Computed values

According to r2SCAN+rVV10, the reaction [C2H3O2]* + MoCl5 → Cl* + [C2H3O2]MoCl4* at a full inhibitor layer of acetic acid (bound by AcOH + OH* → C2H3O2* + H2O; 4.5 per nm²) on hydroxylated ZrO<sub>2</sub>(-111) in the monoclinic phase, with 4.5 bridging OH/nm² (1.33 nm² periodic slab model) (remark: an unconfirmed saddle; other bonds change too) has a Mo–O distance of the forming or breaking bond in the activated complex of 1.98 Å, a Cl–Zr distance of the forming or breaking bond in the activated complex of 2.65 Å, a Mo–Cl distance of the forming or breaking bond in the activated complex of 3.09 Å and an O–Zr distance of the forming or breaking bond in the activated complex of 3.59 Å.

According to RPBE-D3//r2SCAN+rVV10, HfCl<sub>4</sub> adsorbate on Si–H-functionalized α-cristobalite SiO<sub>2</sub>(101) (Si–H: 4.9 nm⁻²) (molecularly adsorbed at 0.61 per nm²) (remark: not checked against measurements) has an adsorption energy (negative if bound) of -0.42 eV.

According to transition-state theory with Eckart tunneling on PBE0-D3(BJ)//ωB97X-D3(BJ), the oxidative addition reaction Ni(PF<sub>3</sub>)<sub>3</sub> + HI → NiHI(PF<sub>3</sub>)<sub>3</sub> in the gas phase (remark: the same calculation in ωB97M-V missed its lab check on rates; in ωB97M-V at 300 °C it's limited by collisions, so only an upper bound; overstated, as the saddle lies below the reactants; may be far slower at low pressure) has a log10 k<sub>HPL</sub> at 100 °C (k in cm³/molecule/s) of -9.6, a log10 k<sub>HPL</sub> at 200 °C (k in cm³/molecule/s) of -9.6, a log10 k<sub>HPL</sub> at 300 °C (k in cm³/molecule/s) of -9.6 and a log10 k<sub>HPL</sub> at 400 °C (k in cm³/molecule/s) of -9.6.

At the r2SCAN-D4//ωB97X-D3(BJ) level, the gas-phase reaction between PtCl₂(CO)₂ and SiF₂ yielding the insertion product Pt(SiClF₂)Cl(CO)₂ (remark: the same calculation in ωB97M-V missed its lab check on activation energies; a lower saddle may exist) shows a 298 K activation enthalpy for the singlet channel measured from the separated-reactant asymptote of -27.4 kJ mol⁻¹.

According to r2SCAN, a Zn atom (bonded to 5 O; 3.97 Å from the defect) at interstitial H (charge -1; as a hydroxyl; nearest metals Ga at 2.3 Å, Ga at 2.4 Å, Zn at 2.4 Å, In at 2.6 Å and Zn at 2.7 Å) in glassy InGaZnO<sub>4</sub> (remark: such values missed their lab check; a learned potential made the glass; it may ionize in a larger cell; metals trap two of the electrons, and in HSE06 such forms are almost never as stable as charge +1; includes a lasting rearrangement of the glass; the sign means little, as η is near 1) has a ⁶⁷Zn quadrupole coupling constant (C_Q) of -11.9 MHz and an asymmetry parameter of the nuclear quadrupole interaction of 0.92.

At the TASK level, oxygen vacancy near the a-Al<sub>2</sub>O<sub>3</sub>/a-InGaZnO<sub>4</sub> interface (site with 2 In and 2 Zn neighbors in amorphous InGaZnO<sub>4</sub>, 5.1 Å away from interface 2) (remark: one site in one model; one charge is only metastable; the glass itself may hold the carrier; includes a wider rearrangement of the stack; not converged with the cell's size; a lower structure may be missing; the same calculation in HSE06 missed its lab check) shows a +2/+1 trap level above the valence band edge of amorphous InGaZnO<sub>4</sub> of 2.63 eV.

According to r2SCAN on HSE06 geometries, the Al-vacancy pair (AlGa–VGa) in wurtzite GaN [P6<sub>3</sub>mc, No. 186] (charge -1, spin 1, about C1 symmetry, nucleus: Ga with 4 N at 1.92 to 1.96 Å, 1.92 Å from the atom with the most spin, the 2nd highest in isotropic coupling's size of 3 such) (remark: the isotropic part lacks core polarization; in a test radical the isotropic part was over 25% off the all-electron value) has a gallium-69 contact hyperfine constant of -51.6 MHz and a b(⁶⁹Ga) (axial hf term, A∥ = a + 2b) of 0.52 MHz.

According to PW6B95-D3(BJ)//ωB97X-D3(BJ), the reactant complex of the gas-phase reaction Al(CH3)3 + Si(O)(OSiH3)3 → Al(CH2)(CH3)2 + Si(OH)(OSiH3)3 (doublet; second reactant: a molecular model of a non-bridging oxygen, which is an Si-O radical; surface modeled: silica) (remark: not checked against measurements) has a ΔH_298 with respect to the isolated reactants of -278.0 kJ mol⁻¹.

According to HSE06 on r2SCAN geometries, a Ga atom (bonded to 4 O; 3.32 Å from the defect) at interstitial H (charge +1; as a hydroxyl; nearest metals Ga at 2.4 Å, Ga at 2.4 Å, Ga at 2.7 Å, Ga at 2.8 Å and Ga at 3.0 Å) in a-InGaO (In:Ga = 1:2) (remark: such values missed their lab check; a learned potential made the glass; includes a lasting rearrangement of the glass) has a ⁷¹Ga quadrupolar coupling constant C_Q of -17.9 MHz.

At the r2SCAN on HSE06 geometries level, the C-H pair (C<sub>Si</sub>–H<sub>i</sub>) in 4H-SiC (4H polytype, charge 0, spin 1/2, on the hexagonal site of Si, about Cs symmetry, nucleus: C with 3 C at 1.57 Å and 1 H at 1.65 Å, part of the defect and with the most spin) shows a net spin within the atom's Voronoi cell of 0.529 electrons.

According to r2SCAN, a Ga atom (with a share of the trapped electrons; neighbours O at 1.99, 2.02, 2.13 and 2.26 Å; nearest metal Ga at 2.45 Å; 1.45 Å from the defect) at an O vacancy (charge 0; the missing O was bonded to 3 Ga; nearest metals Ga at 1.4 Å, Ga at 1.5 Å, Ga at 2.3 Å, Ga at 3.2 Å and Ga at 3.6 Å) in glassy Ga<sub>2</sub>O<sub>3</sub> (remark: such values missed their lab check; a learned potential made the glass) has a ⁷¹Ga quadrupolar coupling constant C_Q of -25.7 MHz and an asymmetry parameter of the nuclear quadrupole interaction of 0.33.

According to ωB97M-V/SMD//B3LYP-D4 with 12 explicit outer waters, the aqueous [Ga(C<sub>2</sub>H<sub>3</sub>O<sub>2</sub>)(H<sub>2</sub>O)<sub>5</sub>]²⁺ ion (octahedral, singlet, ligand bound by 1 carboxyl O; ligand, in any protonation state: acetate) (remark: a structure keeps a stray imaginary mode) has a sum of IAO charges on the outer-shell water molecules of 0.75 e.

According to ωB97X-D3(BJ), gaseous IrCl3 has a dipole moment μ of 1.08 D.

At the rev-vdW-DF2//r2SCAN+rVV10 level, the reaction O-SiMe3* + H2O → O-H* + SiMe3(OH) (inhibitor's displacement; following O-H* + SiMe3(NMe2) → O-SiMe3* + HNMe2; the grafted Si is bonded to one O of the surface) on hydroxylated α-Al<sub>2</sub>O<sub>3</sub> substrate, (0001) face, bridging OH site density 15.3 nm⁻² (1.37 nm² simulation cell) (remark: not checked against measurements; other bonds change too) shows an E<sub>rxn</sub> (separated products vs. separated reactants) of 0.08 eV, a pre-desorption reaction energy, from separated reactants to adsorbed products of -0.73 eV and a desorption energy of the volatile product of 0.81 eV.

According to RPBE on r2SCAN+rVV10 geometries, a shorted capacitor of tetragonal (P4mm) BaTiO3 (001) between Rh-ended RhAl(001) electrodes (16 cation planes thick, ending in TiO2 below and BaO above, CsCl-type RhAl strained to fit the film, abrupt single-domain model, polarized toward the top interface, reached by spontaneous reversal from the opposite polarity) (remark: the same calculation in HSE06 missed its lab check; the electrode is strained by up to 5.7%; a band edge may be pinned at the Fermi level) has an electron injection barrier at the electrode from which the polarization points away of 0.25 eV, an n-type Schottky barrier with polarisation pointing towards the interface of 0.42 eV, a φ<sub>Bp</sub> at the interface where P points from the electrode into the film of 1.66 eV and a Φ<sub>p</sub> (P pointing toward the interface) of 1.49 eV.

At the r2SCAN+rVV10 level, pentakis(dimethylamido)tantalum adsorbed on a full inhibitor layer of aniline (bound by aniline → C6H6N* + ½ H2; 1.9 per nm²), less one molecule per cell, on clean ruthenium (0001) surface (1.57 nm² periodic slab model) (remark: not checked against measurements) shows an E<sub>ads</sub> of the molecule (negative = bound) of -1.39 eV.

According to ωB97M-V//ωB97X-D3(BJ), gaseous GeF2(OH)2 (name: difluorodihydroxygermane) (remark: not checked against measurements) has a vertical IE of 13.04 eV, an adiabatic ionization energy of 11.98 eV, an AEA of 0.77 eV and a vertical detachment energy of the anion of 3.09 eV.

At the optB88-vdW//rev-vdW-DF2 level, an N,N'-dimethylacetamidinate (Me-amd) adlayer on Al/Rh-terminated RhAl(110) (1.77 nm² cell, Me-amd: N,N'-dimethylacetamidinate) (remark: not checked against measurements) shows an average formation energy ΔE<sub>form</sub> per adsorbed species at 4.0 adsorbates/nm², with gaseous CH<sub>4</sub>, NH<sub>3</sub> and H<sub>2</sub> as references of 3.45 eV.

According to HSE06//r2SCAN+rVV10, bare anatase TiO2(001) (remark: the real surface's reconstruction is left out; a thin slab's edges, which may be those of its other face) has an energy of the top of the valence band relative to the vacuum level of -7.50 eV and an E<sub>CBM</sub> − E<sub>vac</sub> of -3.97 eV.

At the r2SCAN+rVV10 level, La/F co-substituted tetragonal HfO<sub>2</sub> of space group P42/nmc, with La on 3.12% of cation sites and F on 1.56% of anion sites (zero pressure, one Hf<sub>31</sub>LaO<sub>63</sub>F SQS) (remark: the tetragonal cell is distorted, and is tetragonal only on average) shows a mass per unit volume of 10.377 g cm⁻³ and an effective polar-mode frequency of 184 cm-1.

According to RPBE + a Boltzmann size-effect model, the Li-Pt compound LiPt [P-6m2, No. 187] (no grain boundaries, completely diffuse surface scattering, orientation average) (remark: not checked against measurements; its bulk resistivity comes from a calculation that missed its lab check) has a thin-film resistivity at 295 K and 5 nm thickness of 21.5 micro-ohm cm, a thin-film resistivity at 295 K and 10 nm thickness of 14.5 micro-ohm cm, a thin-film resistivity at 295 K and 20 nm thickness of 10.5 micro-ohm cm and a thin-film resistivity at 295 K and 50 nm thickness of 7.96 micro-ohm cm.

According to ωB97M-V/C-PCM//B3LYP-D4, the aqueous cleavage of the Si-Cl bond of SiH(SiH3)2-Cl (a cluster model of silicon after a halogen's etch) by HF (3 further explicit waters, etchant at 1 mol/L, associative path) (remark: this method missed its lab check; in ωB97M-V/SMD it lies below a neighboring minimum, so is no barrier from that side) has a ΔG(TS2, Si–Cl cleavage + H transfer) vs. separated reactants at 25 °C of 7.4 kJ mol⁻¹.

At the ωB97M-V//r2SCAN+rVV10 level, the reaction [C4H7O2]* + HfCl4 → Cl* + [C4H7O2]HfCl3 at a full inhibitor layer of butanoic acid (bound by nPrCOOH + NH2* → C4H7O2* + NH3; 4.3 per nm²), less one molecule per cell, on amorphous Si<sub>3</sub>N<sub>4</sub> film surface with NH<sub>2</sub> and NH site densities of 4.3 and 4.3 nm⁻², respectively (1.16 nm² periodic slab model) (remark: not checked against measurements; its edge-sharing tetrahedra may be unusually reactive; one patch of a glass that a learned potential made; the slab has a lower form) shows an adsorbed-product state energy with respect to the isolated reactants of -0.92 eV and a reaction energy including product desorption, relative to the separated reactants of 0.43 eV.

At the r2SCAN+rVV10 level, wurtzite GaN with Y on 16.7% of the cation sites ((0001) film at +3% biaxial strain, one quasi-random Ga40Y8N48 cell) shows an average Bader charge of Ga of 1.63 e, an average Bader charge of Y of 2.02 e and an average Bader charge of N of -1.69 e.